Computed values

r2SCAN predicts that CaCu5-type ThIr₅ has a lowest ω_opt(Γ) (< 0 if imaginary) of 10.00 cm⁻¹. MS2 gives a sheet of HfSiTe (+0.5% biaxial strain in its plane) a work function of 4.79 eV.